DFT results

r2SCAN+U+rVV10 run on F3NW (Cmc21), no spin finished: theoretical density = 6.50 g cm⁻³